DFT results

When Ba2SiGeO6 [P21] is calculated with WC (remark: doubtful: it includes the strain energy of another functional's geometry), the alloy formation enthalpy from the P212121 parent compounds BaSiO₃ and BaGeO₃ is 5.067 meV/atom.